Q: What does r2SCAN+U give for InVO3 [Pnma]?
A: The density is 6.54 g/cm³ and the energy above competing phases is 56 meV/atom.